Computed values

We ran PET-OMAD-S (machine-learned potential) on In2AlGa3As4Sb2 (space group P1) and found that its modulus of rigidity (Hill average) is 28.49 GPa, its aggregate Young's modulus Y (VRH) is 72.85 GPa, its highest Gamma-point phonon wavenumber of the calculated cell is 331.8 1/cm, its excess enthalpy over a mechanical mixture of Cm InAl2As2Sb and Cm InGa2As2Sb is -2.094 meV per atom, its ν_VRH is 0.278 and its Vickers hardness predicted by an empirical model is 4.303 GPa.

When AgZnGa(11-20) surface (space group P3m1) (8.8 Å slab) is calculated with r2SCAN, the specific surface energy is 0.74 J/m².

We ran HSE06 on a 2D form of MnGeSe4 (space group P2/m) (2 layers thick) and found that its workfunction is 5.69 eV.

When CoRhF6 (space group R-3) is calculated with CHGNet 0.3.0 (machine-learned potential), the K_0 is 22 GPa.

We ran PBEsol on a neutral Ag vacancy in K4Ag2SbBi (space group Amm2) (32-atom cell, from the pure elements) (remark: doubtful) and found that its E_form is 0.84 eV.

We ran PBEsol on a N-on-S substitution (N_S) (site 1 of 2) in Pb5S3Se2 (space group C2/m) (on 1 of 9 sublattice sites) and found that its cell parameter a is 14.00 Å, its unit-cell edge length b is 4.161 Å, its cell parameter along the c axis is 10.25 Å, its mean dopant-site bond length (CN = 6) is 2.653 Å and its relative change in mean atomic volume is -3.038 %.

When a S-on-Cl substitution (S_Cl) (site 2 of 2) in LiAgPb2Cl6 (space group R3) (on 1 of 18 sublattice sites) is calculated with SCAN0, the calculated width of the largest electronic gap close to E_F is 2.597 eV, the calculated E_gap (HOMO-LUMO) is 2.252 eV, the total spin magnetic moment of the cell is 1 Bohr magnetons and the maximum local spin moment is 0.360 Bohr magnetons.

We ran r²SCAN+SOC on CsHIF7(010) surface (space group P-1) (15.5 Å slab) and found that its ionization potential (IP) is 8.43 eV.

We ran HSE06 on a neutral missing S atom (v_S) (site 3 of 4) in CsIn5S8 (space group C2/m) (42-atom host supercell) and found that its calculated width of the largest electronic gap close to E_F is 1.443 eV and its calculated E_gap (HOMO-LUMO) is 1.443 eV.

When Y3Te2S2 (space group P-1) is calculated with r2SCAN, the electronic density of states near the Fermi level (within about 0.4 eV) is 0.258 states/eV per atom.

When the (110) surface of RbTlS (space group C2/m) (12.6 Å film) is calculated with PBEsol, the specific surface energy is 0.20 J/m².

We ran r2SCAN on a neutral missing C atom (v_C) in Mn4AuC2As (space group P-6m2) (vs. pure elements, 32 atoms/cell) and found that its E_form is 0.48 eV.

When neutral Ta on the Nb site (Ta_Nb) (6-fold site) in TaNbN2 (space group P321) (36-atom host supercell) is calculated with HSE06, the electronic density of states near the Fermi level (within about 0.4 eV) is 0.085 states/eV per atom.

When V2NbTa2C5 (space group R-3m) is calculated with HSE06, the electronic density of states near the Fermi level (within about 0.4 eV) is 0.324 states/eV per atom.

When a Ti-on-Pd substitution (Ti_Pd) in pyrite-type PdN2 (on 1 of 16 sublattice sites) is calculated with r2SCAN, the ΔE_sub is -2.07 eV.

We ran r2SCAN on an As-on-N substitution (As_N) in MnCN2 (space group R-3m) (on 1 of 16 sublattice sites) and found that its ΔE_sub is 3.42 eV.

When HfIn2 (space group Cmmm) is calculated with PET-OMat-S (machine-learned potential), the average volume per atom is 22.2 Å^3/atom.

When a neutral B interstitial in Al3B5N5P3 (space group Cm) (32-atom cell, from the pure elements) is calculated with PET-OMat-S (machine-learned potential) (remark: doubtful: it includes the strain energy of another functional's geometry), the E_form is 1.00 eV.

We ran PBEsol on BaRhPtIn2 (space group P4/nmm) and found that its min. optical phonon freq. at Γ (imag. as negative) is 33.99 1/cm.

When SrRh2As2(100) surface (space group I4/mmm) (4.0 Å slab) is calculated with r²SCAN+SOC, the workfunction is 4.55 eV.

When a neutral O vacancy (site 5 of 6) in a sheet of HBiSe2O6 (30-atom cell) is calculated with r²SCAN+D3(BJ) (remark: doubtful), the ionization potential (IP) is 4.99 eV.

When the (11-20) surface of Ti4GeC2Bi (space group P-6m2) (6.3 Å film) is calculated with r2SCAN, the workfunction is 3.58 eV.

When Sc6SiSe3S2(010) surface (space group C2/m) (5.6 Å slab) is calculated with HSEsol, the workfunction is 2.85 eV.

When In4Te3S (space group Pm) is calculated with PBEsol, the K_0 is 37 GPa.